Computed values

TlCuScS₃ [P2₁/m] by DFT (r2SCAN) -> field gradient Vzz (Sc) 0.82 ×10²¹ V/m², field gradient's asymmetry (Sc) 0.60, quadrupole coupling size (Sc) 4.35 MHz, highest NQR line (Sc) 0.897 MHz
La₅Rh₂ [C2/c] by DFT (r2SCAN) -> field gradient Vzz (Rh) 10.2 ×10²¹ V/m², field gradient's asymmetry (Rh) 0.87
BaCaGaF₇ [P2/c] by DFT (r2SCAN) -> field gradient Vzz (Ba) 7.67 ×10²¹ V/m², field gradient's asymmetry (Ba) 0.47, quadrupole coupling size (Ba) 43.8 MHz, highest NQR line (Ba) 22.7 MHz, field gradient Vzz (Ga) -1.27 ×10²¹ V/m², field gradient's asymmetry (Ga) 0.79
YPuS₃ [Pnma] by DFT (r2SCAN) -> field gradient Vzz (Y) -2.87 ×10²¹ V/m², field gradient's asymmetry (Y) 0.78
Na₂PaTi₂S₆ [C2/m] by DFT (r2SCAN) -> field gradient Vzz (Na) -0.40 ×10²¹ V/m², field gradient's asymmetry (Na) 0.22, quadrupole coupling size (Na) 1.01 MHz, highest NQR line (Na) 0.509 MHz, field gradient Vzz (Ti) 0.87 ×10²¹ V/m², field gradient's asymmetry (Ti) 0.07
Cu₄Zn₂Ga₃ [C2/m] by DFT (r2SCAN) -> field gradient Vzz (Zn) 5.08 ×10²¹ V/m², field gradient's asymmetry (Zn) 0.22, quadrupole coupling size (Zn) 15.0 MHz, highest NQR line (Zn) 4.46 MHz
Pb₂LaAgS₄ [Cmcm] by r2SCAN+rVV10 -> field gradient Vzz (Ag) -4.54 ×10²¹ V/m², field gradient's asymmetry (Ag) 0.65, field gradient Vzz (Pb) -1.08 ×10²¹ V/m², field gradient's asymmetry (Pb) 0.84, field gradient Vzz (La) -13.6 ×10²¹ V/m², field gradient's asymmetry (La) 0.33
SrCrF₄ [C2/c] by r2SCAN+U -> field gradient Vzz (Sr) -1.66 ×10²¹ V/m², field gradient's asymmetry (Sr) 0.47, quadrupole coupling size (Sr) 12.2 MHz, highest NQR line (Sr) 2.00 MHz, field gradient Vzz (Cr) 1.99 ×10²¹ V/m², field gradient's asymmetry (Cr) 0.58
BaLa₂TiN₄ [Cmcm] by DFT (r2SCAN) -> field gradient Vzz (Ba) 9.68 ×10²¹ V/m², field gradient's asymmetry (Ba) 0.65, quadrupole coupling size (Ba) 55.2 MHz, highest NQR line (Ba) 29.5 MHz, field gradient Vzz (La) 0.89 ×10²¹ V/m², field gradient's asymmetry (La) 0.85
C₆H₃Cl₃O [P2₁/c] by r2SCAN+rVV10 -> field gradient Vzz (O) 15.5 ×10²¹ V/m², field gradient's asymmetry (O) 0.77, quadrupole coupling size (O) 9.59 MHz, highest NQR line (O) 2.64 MHz
KCu₂PdBr₈ [P1̄] by r2SCAN+U+rVV10 -> field gradient Vzz (K) -1.69 ×10²¹ V/m², field gradient's asymmetry (K) 0.80, quadrupole coupling size (K) 2.47 MHz, highest NQR line (K) 1.36 MHz, field gradient Vzz (Cu) 6.67 ×10²¹ V/m², field gradient's asymmetry (Cu) 0.91
BaAuF₆ [P1̄] by DFT (r2SCAN) -> field gradient Vzz (Ba) -9.46 ×10²¹ V/m², field gradient's asymmetry (Ba) 0.39, quadrupole coupling size (Ba) 54.0 MHz, highest NQR line (Ba) 27.7 MHz
SrPt2Al5 [Immm] by DFT (r2SCAN) -> field gradient Vzz (Sr) 8.03 ×10²¹ V/m², field gradient's asymmetry (Sr) 0.27, quadrupole coupling size (Sr) 59.2 MHz, highest NQR line (Sr) 9.82 MHz
Fe₃Cr₂Sn(PO₄)₆ [P1] by r2SCAN+U -> field gradient Vzz (Sn) 3.84 ×10²¹ V/m², field gradient's asymmetry (Sn) 0.48
Ti3AuN [Cmcm] by DFT (r2SCAN) -> field gradient Vzz (N) 0.38 ×10²¹ V/m², field gradient's asymmetry (N) 0.84, quadrupole coupling size (N) 0.189 MHz, highest NQR line (N) 0.182 MHz
La₃CoWO₆S₃ [P6₃/m] by DFT (r2SCAN) -> field gradient Vzz (La) 7.22 ×10²¹ V/m², field gradient's asymmetry (La) 0.85, quadrupole coupling size (La) 36.0 MHz, highest NQR line (La) 7.11 MHz, field gradient Vzz (Co) -2.01 ×10²¹ V/m², field gradient's asymmetry (Co) 0.00